Calculated properties

| Crystal | Symmetry | System | Functional | Result | measured |
|---|---|---|---|---|---|
| Ba₄Ti₂O₇(O₂) | Pmma, no. 51 | - | HSE06 | calculated smallest direct gap 3.57 eV | - |
| Ni6IrAl6Si2 | R3m | no spin | r2SCAN | formation energy -0.64 eV atom⁻¹ | - |
| wolframite-type InTaO₄ | - | - | HSE06 | magnetic moment 0.00 μ_B/atom | - |
| Nb₃C₂S₂ | P-3m1, no. 164 | - | r2SCAN | formation energy -0.87 eV atom⁻¹ | - |
| MoGeSb | P4/nmm, no. 129 | - | PBEsol | magnetic moment 0.00 μ_B/atom | - |
| Zr2TiN4 | Pnma | - | r2SCAN | volumetric mass density 5.84 g/cm3; energy above the lowest-energy combination of other phases 55 meV per atom; cohesive energy 6.75 eV atom⁻¹ | - |
| Mn₂CoAlC | P4/mmm, no. 123 | - | r2SCAN | formation energy -0.12 eV atom⁻¹ | - |
| ordered AlSb₀.₅As₀.₅(110) slab | Pmc2₁, no. 26 | - | r²SCAN+rVV10 | surface energy σ 0.73 J m⁻² | - |
| Y₃O₄F | Cmc2₁, no. 36 | - | HSE06 | calculated bandgap 5.41 eV | - |
| CoTi3TaO10 | C2/m | - | r2SCAN | calculated smallest direct gap 1.32 eV | - |
| Ba3GaN3 | P63/m | (20-21) surface | r2SCAN | surface energy σ 0.53 J m⁻² | - |
| K2Si2O5 | P21/c | - | r2SCAN | volumetric mass density 2.43 g/cm3; energy above the lowest-energy combination of other phases 17 meV per atom; cohesive energy 5.53 eV atom⁻¹ | K2Si2O5 (phase not stated): density 2.456 g/cm³ (298 K) |